{"formula": "diamond-cubic germanium", "sg": "Fd-3m, no. 227", "case": "Hg_{Ge} center, at the measured lattice, charge -1, spin 1/2, about Cs symmetry, nucleus: Ge with 4 Ge at 2.44 to 2.46 Å, 6.23 Å from the atom with the most spin, mean of 2 alike", "xc": "PBEsol on HSE06 geometries", "remark": "probably depends on the cell's size; sensitive to the k-mesh; the isotropic part lacks core polarization", "a_iso(⁷³Ge) [MHz]": -4.10, "anisotropic ⁷³Ge hyperfine coupling constant b (A∥ = a + 2b) [MHz]": -1.58}
{"formula": "In-substituted wurtzite GaN (8.33% cation-site substitution)", "case": "(0001) film at -2% biaxial strain, one quasi-random Ga44In4N48 cell, uniform polarization reversal through the layered hexagonal structure", "xc": "r2SCAN", "remark": "the same calculation in r2SCAN+rVV10 missed its lab check; real films switch at far lower fields", "Ec,int from the path's maximum slope, forward direction [MV/cm]": 55.4, "intrinsic coercive field from the maximum slope of the switching path, backward [MV/cm]": 51.9}
{"formula": "polar orthorhombic HfO2 (space group 29) with cation-site Nd at 6.25% and compensating O vacancies on 1.56% of the O sublattice", "case": "(111) film at 0% biaxial strain, one quasi-random Hf30Nd2O63 cell, uniform polarization reversal with the polar and spacer layers swapping roles", "xc": "LDA", "remark": "not checked against measurements", "ferroelectric switching energy barrier [meV per formula unit]": 60.8, "ΔE(reversed − initial), same dopant site occupancy [meV per formula unit]": 24.4, "Ps along c (ΔP/2) [μC cm⁻²]": 50.6}
{"formula": "copper", "sg": "Fm-3m, no. 225", "case": "random distribution of Sb on the Cu sublattice, 12.0 per 100 lattice sites", "xc": "PBEsol", "remark": "the lattice partly rebuilt itself on relaxing; a cell changed shape, which a film might not allow", "ρ [g cm⁻³]": 9.16, "volumetric strain with respect to the ideal crystal with an equal number of sites (error bar of at least 0.5 percentage points) [%]": 13.6}
{"formula": "Cd-alloyed SrZrO3 perovskite with 1 Cd on the Sr sublattice per 8 formula units", "case": "stress-free, space group Pm", "xc": "HSE06 on r²SCAN+rVV10 geometries", "remark": "not checked against measurements", "calculated band gap [eV]": 5.29}
{"formula": "wurtzite gallium(III) nitride", "sg": "P6_3mc, no. 186", "case": "B_{Ga}–F_{i} pair, charge 0, spin 1/2, about Cs symmetry, nucleus: Ga with 4 N at 1.94 to 1.96 Å, 2.97 Å from the atom with the most spin, mean of 2 alike", "xc": "r²SCAN on HSE06 geometries", "nuclear quadrupole coupling constant (NQCC) of gallium-69 [MHz]": 6.46, "atomic spin population (Voronoi partitioning) [electrons]": 0.001}
{"formula": "GaAl3P4", "sg": "P-43m", "case": "In on Ga's site, an ordered alloy, with the pure elements as reservoirs", "xc": "HSE06", "remark": "not checked against measurements", "formation energy ΔEf with the Fermi level at the center of the bandgap [eV]": 0.47, "most stable charge state with the Fermi level at midgap [e]": 0.00, "formation energy at the VBM for charge state 0 [eV]": 0.47}
{"formula": "O vacancy near the amorphous La2O3/amorphous HfO2 interface", "case": "5.4 Å into the amorphous HfO2 from interface 1, at a site bonded to 3 Hf", "xc": "HSE06", "remark": "one site in one model; a metastable level; the carrier is trapped on other atoms nearby; this method missed its lab check", "(-1/-2) charge transition level above the VBM of amorphous La2O3 [eV]": 3.69, "Ec − E(-1/-2), amorphous La2O3 [eV]": 1.04, "(-1/-2) charge transition level above the VBM of amorphous HfO2 [eV]": 4.36, "Ec − E(-1/-2), amorphous HfO2 [eV]": 1.19}
{"formula": "Al4Sb3As", "sg": "P-43m", "case": "Br on As's site, an ordered alloy, in the growth that favours it most, with chemical potentials relative to the elements of -1.66 eV for Br and -1.22 eV for As", "xc": "r²SCAN+rVV10 with HSE06 band edges", "remark": "not checked against measurements", "formation energy at the VBM for charge state +2 [eV]": 0.48, "formation energy at the VBM for charge state +1 [eV]": 1.56, "formation energy at the VBM for charge state -2 [eV]": 6.08, "formation energy ΔEf with the Fermi level at the center of the bandgap [eV]": 1.90}
{"formula": "bare β-Si3N4(10-10) slab", "case": "etch step *NH + HCl(g) → Cl (on 1 Si) + *NH-H (HCl splitting its H-Cl bond; once the site has reacted with 1 HCl), 1.32 nm² cell", "xc": "rev-vdW-DF2//r²SCAN+rVV10", "remark": "not checked against measurements; other bonds change too", "reaction energy from separated reactants to product [eV]": -3.90}
{"formula": "polar orthorhombic HfO2 (space group 29) with cation-site La at 6.25% and compensating O vacancies on 1.56% of the O sublattice", "case": "(001) film at -2% biaxial strain, one quasi-random Hf30La2O63 cell, uniform polarization reversal with the polar and spacer layers swapping roles", "xc": "PBEsol", "remark": "the same calculation in r2SCAN+rVV10 missed its lab check; real films switch at far lower fields", "Ec,int from the path's maximum slope, forward direction [MV/cm]": 14.4, "intrinsic coercive field from the maximum slope of the switching path, backward [MV/cm]": 6.5}
{"formula": "(112)[1-10] symmetric tilt grain boundary in C11b MoSi2", "case": "pulled along its normal at 0 K with the lateral lattice held, 42-site bicrystal 4.5 Å across at its narrowest with boundaries 14 Å apart, 450 eV cutoff, strain counted from the clean bicrystal's length, tension positive", "xc": "PBEsol", "remark": "not fully relaxed", "normal component of stress at 14.25% extension [GPa]": 18.8, "normal component of stress at 15% extension [GPa]": 17.6}
{"formula": "the reaction HCOOH* → COOH* + H* on Ir(111) precovered with 3.1 acac per nm²", "case": "1.61 nm² cell, acac: acetylacetonate", "xc": "harmonic transition-state theory on r²SCAN+rVV10//rev-vdW-DF2", "remark": "the same calculation in rev-vdW-DF2 missed its lab check on clean surfaces' barriers; the layer rearranges into a lower form than its reference; the layer has a lower arrangement that the search missed; counts from the reactant's rearranged layer; the top may be too high, as its layer is in a higher form than the reactant's; the search may have missed a lower arrangement of the layer", "log10 of the forward rate coefficient in s⁻¹ at 200 °C": 8.1, "log10 of the forward rate coefficient in s⁻¹ at 300 °C": 8.6, "log10 of the forward rate coefficient in s⁻¹ at 400 °C": 9.0}
{"formula": "layered Ruddlesden-Popper perovskite Ca4Ti3O10", "case": "(001) film at 0% biaxial strain, space group P21/c, the ideal Ruddlesden-Popper cell's axes a ≤ b", "xc": "PBEsol", "remark": "the same calculation in PBEsol on the r2SCAN+rVV10 structure missed its lab check; the Ruddlesden-Popper cell can't hold tilts that may lower it", "high-frequency dielectric constant along a": 5.69, "optical dielectric constant along the b axis": 5.69, "cc component of the high-frequency dielectric tensor ε∞": 5.49}
{"formula": "amorphous In-Zn oxide (In:Zn = 1:2)", "case": "O atom (neighbours Zn at 1.96 Å (which has 4 O), In at 2.15 Å (5 O), In at 2.15 Å (4 O), Zn at 2.21 Å (5 O); 2.2 Å from the defect) at an O vacancy (charge +2; the missing O was bonded to 1 In and 3 Zn; nearest metals Zn at 2.0 Å, Zn at 2.1 Å, Zn at 2.5 Å, In at 2.8 Å and In at 2.9 Å), 1 eV broadening, energy scale calibrated to ZnO's measured peak", "xc": "r²SCAN with half a core hole", "remark": "not checked against measurements; a learned potential made the glass; includes a lasting rearrangement of the glass", "maximum cross-section σ_max of the 1st of 3 O K-edge absorption peaks [Mb]": 0.83, "X-ray absorption cross-section σ at the 2nd of 3 O K-edge peaks [Mb]": 1.12, "maximum cross-section of the 3rd of 3 peaks in the O K-edge absorption spectrum [Mb]": 0.49}
{"formula": "Mo_Ti defect at a depth of 0.6 Å in Si/Ti-terminated C54-TiSi2(131)", "case": "axes a < b < c", "xc": "r²SCAN+rVV10 on rescaled rev-vdW-DF2 geometries", "remark": "the same calculation in rev-vdW-DF2 missed its lab check on pure metals", "substitutional formation energy E_form (Mo supplied by solid molybdenum, Ti removed to solid titanium) [eV]": 0.12, "energy of segregation from the corresponding site 4.6 Å deep to this site (negative if favorable) [eV]": -0.07}
{"formula": "near-interface N dangling bond back-bonded to two Ga and one Al for Si3N4 on polar Al0.25Ga0.75N faces", "case": "0.8 Å into the Al0.25Ga0.75N from interface 2, the N face, (000-1), of Al0.25Ga0.75N against Si3N4, total charge 0, reaction: N-H + H′2 → N-H′ + HH′", "xc": "r²SCAN + transition-state theory with a kT/h prefactor", "remark": "one path at one site in one model; more than one step, with one saddle converged; not checked against measurements", "log10 of the ZPE-corrected forward rate constant in s⁻¹ at 125 °C": -7.6, "log10 of the ZPE-corrected forward rate constant in s⁻¹ at 400 °C": 1.0, "log10 of the ZPE-corrected reverse rate constant in s⁻¹ at 125 °C": -7.6, "log10 of the ZPE-corrected reverse rate constant in s⁻¹ at 400 °C": 1.0}
{"formula": "amorphous In-Zn-O with In:Zn = 1:5", "case": "Zn atom (neighbours O at 1.98, 2.02, 2.04 and 2.25 Å; H at 1.85 Å; nearest metal In at 3.09 Å; 1.85 Å from the defect) at an O vacancy holding one H (charge -1; as H on metal; the missing O was bonded to 2 In and 1 Zn; nearest metals In at 1.7 Å, Zn at 1.8 Å, In at 2.6 Å, Zn at 2.8 Å and In at 3.0 Å)", "xc": "LAK ΔSCF on r²SCAN geometries", "remark": "not checked against measurements; a learned potential made the glass; it may ionize in a larger cell; metals trap two of the electrons, and in HSE06 such forms are almost never as stable as charge +1; without the cell's charged background, about 0.2 eV higher per unit of positive charge", "Zn 2p chemical shift in binding energy, referenced to the average of all Zn sites in the defect-free film [eV]": -0.28}
{"formula": "luzonite Ga0.75Al0.25As", "case": "Ni_{Al} center, an ordered alloy", "xc": "r2SCAN", "net atomic charge of Ni from Bader analysis, defect charge state 0 [e]": 0.37, "net atomic charge of Ni from Bader analysis, defect charge state -1 [e]": 0.37, "net atomic charge of Ni from Bader analysis, defect charge state -2 [e]": 0.19}
{"formula": "H interstitial in an amorphous In-Ge mixed oxide (In:Ge = 5:1 by moles of metal)", "case": "155-atom sample no. 4, Fermi level at the conduction band minimum, against ½H2", "xc": "DD-PBE0", "remark": "a learned potential made the glass; the activation energy is too high, to judge by measurements on In-Ga-Zn oxides", "sum of the lowest formation energy and the long-range migration barrier, charge +1 [eV]": 0.11}
{"formula": "the gas-phase dissociative electron attachment e⁻ + BPhCl2 → BCl2 + Ph⁻", "xc": "r²SCAN-D4//ωB97X-D3(BJ)", "remark": "not checked against measurements", "thermochemical threshold at 0 K [eV]": 3.87}
{"formula": "single Pb atom on freestanding 1H-MoSe2 monolayer with two adjacent Se column vacancies (four Se atoms missing)", "case": "where it lands", "xc": "r²SCAN+rVV10", "remark": "this method missed its lab check", "absolute out-of-plane displacement from the sheet mid-plane [Å]": 2.45}
{"formula": "bare (110) surface of NiAl", "case": "ordered monolayer of the alkyne C10H18 (R-C≡CH → RCC* + ½ H2, R = octyl), 4.33 molecules per nm², 1 per cell", "xc": "rev-vdW-DF2", "number of gauche defects in the tails [per cell]": 0, "⟨N_bonds⟩ (molecule–surface) [per molecule]": 6, "average length of the bonds between the molecule's carbon and surface aluminum [Å]": 2.05, "average length of the bonds between the molecule's carbon and surface nickel [Å]": 2.10}
{"formula": "O on B's site beside O on N's site in free-standing monolayer h-BN", "xc": "r²SCAN+rVV10", "remark": "the same atoms are lower as another defect; such values missed their lab check", "ε(0/+1) − Ev [eV]": -0.41, "(+1/0) charge transition level relative to the vacuum level [eV]": -6.45, "ε(-1/0) − Ev [eV]": 4.10, "(0/-1) charge transition level relative to the vacuum level [eV]": -1.94}
{"formula": "P atom dissolved interstitially in amorphous Cu50Zr50", "case": "relaxed from the largest voids, mean over sites", "xc": "r2SCAN", "remark": "this method missed its lab check; a learned potential made the glass; some hops end in hardly any well; single hops understate the barrier to diffusion", "single-hop diffusion barrier, easiest hop [eV]": 1.05}
{"formula": "surface step C2H2* + O* → CHC* + OH* on the (100) face of rhodium", "xc": "optB88-vdW//rev-vdW-DF2", "remark": "the same calculation in rev-vdW-DF2 missed its lab check", "ETS − EIS, with the reactants adsorbed separately as the initial state [eV]": 1.31}
{"formula": "o-hafnia", "sg": "Pca2_1, no. 29", "case": "Al_{Hf}–N_{O} pair, charge -1, spin 1/2, on the O site with 3 Hf at a mean 2.10 Å, about C1 symmetry", "xc": "PBEsol on HSE06 geometries", "remark": "the electron may be partly the host's own", "N↑ − N↓ summed over all Al atoms [electrons]": 0.00, "N↑ − N↓ summed over all Hf atoms [electrons]": 0.00, "N↑ − N↓ summed over all N atoms [electrons]": 0.80, "N↑ − N↓ summed over all O atoms [electrons]": 0.21}
{"formula": "amorphous-phase Ga2O3", "case": "14 O atoms (those within 4 Å of the defect) at interstitial H (charge -1; as H on metal; nearest metals Ga at 1.7 Å, Ga at 1.8 Å, Ga at 2.6 Å, Ga at 2.9 Å and Ga at 3.2 Å)", "xc": "r2SCAN", "remark": "not checked against measurements; a learned potential made the glass; usually not the lowest form at this charge; without the cell's charged background, about 0.2 eV higher per unit of positive charge", "initial-state ⟨EB(defect) − EB(no defect)⟩ for the O 1s level of the same atoms [eV]": -0.49}
{"formula": "a shorted capacitor of wurtzite Al0.67Sc0.33N (0001) between Mo(110) electrodes", "case": "8 cation planes thick, ordered alloy with zigzag chains of the rarer cation, bcc Mo strained to fit the film, single domain, with Ga in place of all the outermost cations at its top interface, at the top electrode", "xc": "r²SCAN+rVV10", "remark": "this method missed its lab check; an interface reacted; includes any change in the interface's bonding", "change in the interfacial barrier EC − EF on ferroelectric switching (P away from minus toward the electrode) [eV]": -1.40, "effective screening length [Å]": -0.054}
{"formula": "heavily carbon-doped AlAs (F-43m, 1.4×10²¹ dopant atoms/cm³ on 6.25% of the arsenic sites)", "case": "periodic array of neutral dopants, at the undoped r2SCAN lattice, no spin-orbit coupling", "xc": "HSE06 on r²SCAN geometries", "remark": "not checked against measurements", "ratio of doped to pristine band group velocity at the Fermi level, with supercell folding corrected for": 1, "spectral weight retained by the unfolded band at EF [%]": 87, "C character of the band at the Fermi surface [%]": 1.4, "Fermi-surface band character from the original atom on the dopant site, before substitution [%]": 5.1}
{"formula": "the gas-phase oxidative addition RuCl4 + H2O → RuH(OH)Cl4", "xc": "ωB97X-D3(BJ)", "remark": "a ground state's spin is unsure; spin-contaminated", "entropy change from separated reactants to the triplet-path TS at 298 K and 1 bar [J/(mol K)]": -130.4, "ZPE correction to ΔH‡ (triplet surface, relative to separated reactants) [kJ/mol]": -3.4}
{"formula": "reaction Ru(acac)2(CO)2* → Ru(acac)2(CO)* + CO* on Ru(10-15) precovered with 5.9 Si per nm²", "case": "1.69 nm² cell, acac: acetylacetonate", "xc": "RPBE//rev-vdW-DF2", "remark": "the reactant is unbound in this method, so this means little", "activation energy (Ea) relative to the adsorbed reactant state [eV]": 0.00}